First-principles data

GLLB-SC gives tetragonal TeMoO6 (P4/mbm, #127) (at 5 GPa) a theoretical smallest direct gap of 1.788 eV.